## Sc at the Σ13 (510)[001] symmetric tilt grain boundary in bcc Mo, 1.32 solute atoms per nm²
GGA-PBEsol results
remark: the same calculation in r2SCAN missed its lab check
most negative segregation energy among the sites, from the most stable site in bulk Mo (negative = attractive): -0.97 eV